Simulation summary

r2SCAN+D3(BJ) run on Cd6S3SeTe2 in P3m1, #156 (remark: doubtful: the gap is so narrow that the bands may be inverted) finished: electron effective mass = 0.11 electron masses
PBEsol run on ScLuSi2O7 in C2, #5, +3% equibiaxial strain in (001), other strain components zero (remark: doubtful) finished: electron effective mass = 2.44 electron masses
rev-vdW-DF2 run on MgGe2O3 in P4mm, #99 finished: electron effective mass = 0.52 electron masses
SCAN run on AlSc4N5 in R-3m, #166 finished: electron effective mass = 0.29 electron masses